Calculated properties

Within r2SCAN meta-GGA, Al2 Ir3 Rh3 (Pmmm) is found to have a density of states within about 0.4 eV of the Fermi level of 0.851 states/eV per atom. Within r2SCAN+D3(BJ), Hf1 Se1 Te3 Zr1 (P1) is found to have a density of states within about 0.4 eV of the Fermi level of 0.179 states/eV per atom. A 2D form of Mn3 Te8 V1 was studied in DFT (PBEsol), where its density of states within about 0.4 eV of the Fermi level equals 0.624 states/eV per atom, its spin polarisation near the Fermi level equals -0.53 % and its largest spin moment on one atom equals 2.780 μB. A substitutional cadmium impurity at the tin site (Cd_Sn) in C1 Sn1 Y3 (Pm-3m) (substituted fraction x = 1/8) was studied in HSE06 hybrid DFT, where its density of states within about 0.4 eV of the Fermi level equals 0.337 states/eV per atom. Within r2SCAN+SOC, a substitutional tantalum impurity at the vanadium site (Ta_V) in Mo5 Ti2 V1 (I4/mmm) (substituted fraction x = 1/4) is found to have a density of states within about 0.4 eV of the Fermi level of 1.009 states/eV per atom. Within DFT (PBEsol), a neutral vacancy on the tungsten sublattice (V_W) in a sheet of S3 Se1 Ta1 W1 (36 atoms per supercell) is found to have a density of states within about 0.4 eV of the Fermi level of 0.471 states/eV per atom. Within r2SCAN+rVV10, a neutral N vacancy (next to 1 Cr and 5 Ti) in Ti2CrCN2 (I4mm) (30-atom cell) (remark: not the ground state) is found to have a density of states within about 0.4 eV of the Fermi level of 0.256 states/eV per atom, a spin polarisation near the Fermi level of -12.62 %, a net spin moment of the cell of 12.14 μB and a largest spin moment on one atom of 2.365 μB. Within SG4, a neutral Ga vacancy (site 2 of 3) in Y2PtGa8 (P4/mmm) (33-atom cell) is found to have a density of states within about 0.4 eV of the Fermi level of 0.350 states/eV per atom. Co3 Ga1 In3 (R-3m) was studied in r2SCAN meta-GGA, where its density of states within about 0.4 eV of the Fermi level equals 0.540 states/eV per atom, its spin polarisation near the Fermi level equals -5.32 % and its largest spin moment on one atom equals 0.614 μB. Within HSE06 hybrid DFT, Al2 Pt4 Ru1 (I4mm) is found to have a density of states within about 0.4 eV of the Fermi level of 0.509 states/eV per atom. Within DFT (PBEsol), Br substituting for O (site 5 of 5) in BaIrO3 (C2/c) (1 in 18) is found to have a density of states within about 0.4 eV of the Fermi level of 0.544 states/eV per atom. Within r2SCAN meta-GGA, a substitutional tantalum impurity at the scandium site (Ta_Sc) (next to 8 Co) in Co3 Ru1 Sc4 (P4/mmm) (substituted fraction x = 1/16) is found to have a density of states within about 0.4 eV of the Fermi level of 0.520 states/eV per atom, a spin polarisation near the Fermi level of -2.42 % and a largest spin moment on one atom of 1.079 μB. Within r2SCAN+SOC, AgSn2TeSe3 (R-3m) is found to have a density of states within about 0.4 eV of the Fermi level of 0.411 states/eV per atom. Within DFT (PBEsol), a neutral native gallium interstitial (Ga_i) in C1 Ga1 Ti3 (Cmmm) (30 atoms per supercell) (remark: doubtful: the average over energy may be far from the value at the Fermi level itself, and can even change the other way) is found to have a density of states within about 0.4 eV of the Fermi level of 0.650 states/eV per atom. Within DFT (PBEsol), a neutral Ag vacancy (site 2 of 7) in Ag14GaSn (Amm2) (32-atom cell) is found to have a density of states within about 0.4 eV of the Fermi level of 0.299 states/eV per atom. Within DFT-LDA, a substitutional tungsten impurity at the indium site (W_In) in In1 Ni3 (Pm-3m) (substituted fraction x = 1/8) is found to have a density of states within about 0.4 eV of the Fermi level of 1.138 states/eV per atom, a net spin moment of the cell of 0.002 μB and a largest spin moment on one atom of 0.000 μB. Within HSEsol, a substitutional aluminum impurity at the rhodium site (Al_Rh) in Ba3 Ca1 O9 Rh2 (P-3m1) (substituted fraction x = 1/4) (remark: doubtful: the cell isn't fully relaxed) is found to have a density of states within about 0.4 eV of the Fermi level of 0.128 states/eV per atom, a spin polarisation near the Fermi level of -66.12 %, a net spin moment of the cell of 8 μB and a largest spin moment on one atom of 1.376 μB. A substitutional platinum impurity at the iron site (Pt_Fe) in D019 Fe3Ga (16.7% Pt doping) was studied in DFT (PBEsol), where its density of states within about 0.4 eV of the Fermi level equals 0.703 states/eV per atom, its spin polarisation near the Fermi level equals -30.54 %, its net spin moment of the cell equals 11.48 μB and its largest spin moment on one atom equals 2.391 μB. Mo2 Ta1 Ti1 W2 (I4/mmm) was studied in HSE06 hybrid DFT, where its density of states within about 0.4 eV of the Fermi level equals 0.669 states/eV per atom and its energy of mixing from TaW3Mo2 and TaTi3Mo2 in the P4/mmm structure equals -19.62 meV/atom. Within rev-vdW-DF2, delafossite PtCoO2 (remark: doubtful: the average over energy may be far from the value at the Fermi level itself, and can even change the other way) is found to have a density of states within about 0.4 eV of the Fermi level of 0.278 states/eV per atom. A substitutional lead impurity at the bismuth site (Pb_Bi) in Au2 Bi1 Sn1 (P-6m2) (substituted fraction x = 1/8) was studied in r2SCAN+SOC, where its density of states within about 0.4 eV of the Fermi level equals 0.405 states/eV per atom. A substitutional nitrogen impurity at the selenium site (N_Se) in Pd3 Se1 (Cmcm) (substituted fraction x = 1/8) was studied in HISS, where its density of states within about 0.4 eV of the Fermi level equals 0.287 states/eV per atom. A substitutional potassium impurity at the barium site (K_Ba) in Ag1 Au1 Ba1 Mg2 (I4mm) (substituted fraction x = 1/5) was studied in HSE06 hybrid DFT, where its density of states within about 0.4 eV of the Fermi level equals 0.437 states/eV per atom. Within r2SCAN meta-GGA, neutral ruthenium on the copper site (Ru_Cu) in Cu1 Ni2 Ru1 (P-6m2) (36 atoms per supercell) is found to have a density of states within about 0.4 eV of the Fermi level of 1.131 states/eV per atom, a spin polarisation near the Fermi level of -13.52 % and a largest spin moment on one atom of 1.382 μB.